First-principles data

We ran r²SCAN on H diffusing interstitially in tetragonal titanium monoaluminide in P4/mmm, tetragonal (highest-energy transition state of (001) in-plane migration, H with 1 Al and 2 Ti neighbors) (remark: run without spin, though r2SCAN would give the crystal moments) and found that its shortest H-Al distance is 1.71 Å, its shortest H-Ti distance is 1.73 Å, its distance of H from the nearest ideal Al site is 1.59 Å and its length of H's hop is 1.68 Å.